Simulation summary

compound  symmetry  case  theory  remark  result
CoFeGe4  Cmmm  -  r2SCAN meta-GGA  -  length of lattice vector a 8.117 Å; unit-cell edge length b 8.136 Å; lattice parameter c 3.012 Å; mass density 6.766 g cm⁻³; average distance from each atom to its closest neighbor 2.295 Å; average distance from Co to its 6 nearest neighbors 2.319 Å
Sn3Ge3Si2  Pmm2  -  r2SCAN meta-GGA  -  length of lattice vector a 4.186 Å; unit-cell edge length b 4.224 Å; lattice parameter c 11.96 Å
Mn3Si  Fm-3m  Re-for-Mn substitution (next to 4 Mn and 4 Si), 1 out of 24  DFT (PBEsol)  doubtful  length of lattice vector a 5.593 Å; ⟨d⟩ from the doped site to its 8 NNs 2.481 Å; relative change in volume per atom 1.575 %
InPt2Hf2Sb  I-42d  (110) surface, 8.9 Å thick  DFT (PBEsol)  -  computed energy band gap 0.0 eV
SnTiBa2O6  Amm2  neutral Cu interstitial, supercell size: 30 atoms  LDA+U  doubtful  total magnetization of the cell 0.000 μ_B; largest local spin magnetic moment μ_spin 0.000 μ_B
SnLiBr3  R3c  (11-20) surface, 3.6 Å thick  HISS  -  EA 2.7 eV
Au2MgSrGe2  P-3m1  -  PET-MAD-S 1.6 (machine-learned potential)  -  heat of formation -0.5 eV per atom
Zn2AgBa  R-3m  (11-20) surface, 6.7 Å thick  HSE06 hybrid DFT  doubtful: it includes the strain energy of another functional's geometry  γ_surf 0.6 J m⁻²